At the PET-MAD-S 1.6 (machine-learned potential) level, ZrSi5C6 in P-4m2 (remark: doubtful: the cell is unstable against strain in DFT) shows a bulk modulus of 195 GPa.

According to rev-vdW-DF2, Ac4SiGeI4 in P2/m (remark: doubtful) has a mean electron effective mass of 0.32 electron masses.

According to HLE17, C28H22O2S4 in P21/c (at p = 1.5 GPa) has a mean electron effective mass of 2.70 electron masses.

At the OFR2 level, Zr3B2 in P4/mbm shows a formation energy of -0.5 eV per atom.

According to r2SCAN+D4, C3H3IN2O3 in P21/m (remark: doubtful) has a hole mass (harmonic mean over directions) of 2.100 m_e.

At the r2SCAN meta-GGA level, AgCNS in C2/c (-3% axial strain in the [100] direction) shows a mean electron effective mass of 0.65 electron masses.

At the HSE06 hybrid DFT level, Ba3Nb2TiO9 in P-3m1 shows a formation energy of -3.0 eV per atom.

According to PBEsol+SOC, LaIrSbO6 in P-31c has a largest spin moment on one atom of 0.116 μB and a largest orbital moment on one atom, in size of 0.159 μB.

According to r2SCAN meta-GGA, Ti6Si2BC in C2/m (biaxially strained by -1% in the (001) plane) has a density of states within about 0.2 eV of the Fermi level of 0.609 states/eV per atom, an energy relative to the unstrained cell of 2.775 meV/atom and a mean in-plane stress, positive in tension of -3.222 GPa.

According to PBEsol+D3(BJ), Ga3AlN3P in R3m has a calculated band gap of 0.2 eV.

According to r2SCAN meta-GGA, HfRuGe in Pnma has a longest distance from Ru to its first shell of neighbours of 2.526 Å.

According to TPSS, TaNb2Si2 in P4/mbm has a calculated band gap of 0.0 eV.

As measured, PdSn (Pnma) has a band gap of 0 eV (B31, a metal, no gap). At the WC level, PdSn in Pnma shows a calculated band gap of 0.0 eV.

At the MACE-MPA-0+D3(BJ) (machine-learned potential) level, InAlZnO4 in R3m shows a volume of 11 Å³ per atom.

At the HSE06 hybrid DFT level, UWN4 in P4/mmm (+1% biaxial strain in the (001) plane) shows a calculated band gap of 0.0 eV.

At the MACE-MPA-0 (machine-learned potential) level, Yb4Bi2O in I4/mmm shows a shear modulus (Hill average) of 41.17 GPa, a Young's modulus (Hill average) of 101.2 GPa, an elastic constant C11 of 125.3 GPa, an elastic constant C12 of 36.80 GPa, an elastic constant C13 of 33.13 GPa and an elastic constant C33 of 107.1 GPa.

At the r2SCAN meta-GGA level, Nb2NiPt in P2/m shows a shortest distance from Nb to its first shell of neighbours of 2.620 Å and a longest distance from Nb to its first shell of neighbours of 3.001 Å.

At the r2SCAN meta-GGA level, Na2LaReN4 in I-4 shows a volume of 17 Å³ per atom.

At the r2SCANh level, C6H14N4O6 in P21/c shows a calculated band gap of 4.4 eV.

According to SG4, La3Ir7Pd2 in R-3m has a formation energy of -0.5 eV per atom.

At the TM level, CeReIn5 in P4/mmm shows a density of states within about 0.2 eV of the Fermi level of 0.856 states/eV per atom, a spin polarisation near the Fermi level of 39.31 % and a largest spin moment on one atom of 0.802 μB.

According to SevenNet-0 (machine-learned potential), Sr2RhFeGe2 in P-4m2 has a formation energy of -0.5 eV per atom.

According to DFT-LDA, In2Ga2PSb3 in R-3m has a formation energy of 0.0 eV per atom.

According to HSE06+D3, ordered GaTe0.125Se0.5S0.375 in P3m1 (ε_biax = -2.4% in the (0001) plane, all other strains zero) has a calculated smallest direct gap of 1.085 eV.